First-principles data

Compound  Case  Method  Remark  Result
baddeleyite-type hafnium oxide  pair made of an yttrium dopant on a hafnium site and an interstitial hydrogen atom, net magnetization 0 μB (q = 0), 1 μB (q = -1)  HISS  one charge is never the lowest (negative U); from an extrapolated curve; such barriers missed their lab check, and real ones can be far lower  classical electron-capture energy barrier from the crossing of the configuration-coordinate curves, initial charge 0 0.14 eV; activation barrier for capture of an electron at charge 0, Marcus model 0.16 eV
α-cristobalite SiO2(101) with 4.9 F per nm²  etch step (*O)2SiF2 + F(g) → (*O)SiF3 + *O• (F• breaking the Si-O back bond, from the Si side; once the site has reacted with 1 HF), 1.63 nm² cell  ωB97M-V//r2SCAN+rVV10 with a CCSD(T) cluster correction  this method missed its lab check on barriers; a barrierless path may exist; a structure isn't fully relaxed; semilocal DFT tends to lower or remove radicals' barriers  energy of the transition state relative to the isolated reactants 0.32 eV